DFT results

bare MgO(100), one impact of a neutral 15 eV Ar atom, incident along the normal, aimed at a point 0.1 Å from the highest atom, which is O, on a line that passes 0.09 Å from O at the top and 0.10 Å from Mg 2.1 Å below the top, slab at 0 K by r2SCAN molecular dynamics (remark: the total energy wasn't well conserved; one trajectory, not a mean) → peak recoil kinetic energy of any single Mg atom in the slab 4.53 eV, peak recoil kinetic energy of any single O atom in the slab 3.51 eV